Simulation summary

Within PBE0-D3(BJ)/SMD//B3LYP-D4 with 12 explicit outer waters, aqueous complex formation ([Zn(H₂O)₆]^2+ + C₂H₂O₂S^2- = [Zn(C₂H₂O₂S)(H₂O)₄] + 2 H₂O) (ligand, in any protonation state: thioglycolate) (remark: the same calculation in ωB97M-V/SMD missed its lab check; the method's mean absolute error on like measurements is 2.2 log units) is found to have a log stability constant (log₁₀ K) at 25 °C of 10.7.